Calculated properties

Task: estimate the PBEsol result for tetragonal Ba₂TaSnO₆ (#123).
Answer: density of states within about 0.2 eV of the Fermi level 0.104 states/eV per atom, shear modulus (Hill average) 79.54 GPa, Young's modulus (Hill average) 198.3 GPa, elastic constant C11 299.8 GPa, elastic constant C12 78.80 GPa and elastic constant C13 60.79 GPa

Task: estimate the r2SCAN+D3(BJ) result for orthorhombic Ti₃InN (#65).
Answer: density of states within about 0.2 eV of the Fermi level 0.707 states/eV per atom